With r2SCAN+rVV10, we obtain for an M-phase (P21/c) HfO2 (010) film with 6 layers of metal ions and vacuum on both sides (1 H2O(ads) per side per cell, cell area 26 Å²) (remark: this method missed its lab check) a surface energy (mean of both faces, relative to the crystal and free H2O at 0 K) of 0.83 J/m² and an energy change from the bare film (per H2O taken up, negative if favorable) of -1.583 eV.
Calculations on a slab model of the tetragonal ZrO2 (100) surface (P42/nmc, free-standing, 10 cation layers) (Miller indices referred to a 3.6 × 3.6 × 5.2 Å cell, clean surface) with PBEsol on r2SCAN+rVV10 geometries (remark: not checked against measurements; it may have no barrier to the lower form; only metastable) yield a surface energy (mean of both faces) of 1.52 J/m², an energy relative to the bulk monoclinic (P21/c) phase of 434.6 meV per cation and a magnitude of the difference between its faces' vacuum levels of 0.00 eV.
With LDA on r2SCAN+rVV10 geometries, we obtain for a free-standing (-101) film of 8 cation layers cut from monoclinic (P21/c) Hf0.5Zr0.5O2 (Hf and Zr in alternate planes, 2×1 cell, bare) (remark: not checked against measurements) a surface energy (mean of both faces) of 1.58 J/m², an energy relative to the bulk monoclinic (P21/c) phase of 431.5 meV per cation and a magnitude of the difference between its faces' vacuum levels of 0.00 eV.